First-principles data

Within r²SCAN+rVV10, RbNp2SbS8 (space group Cm) is found to have an average Bader charge of Rb of 0.82 e, an average Bader charge of Np of 2.02 e, an average Bader charge of Sb of 1.26 e and an average Bader charge of S of -0.76 e.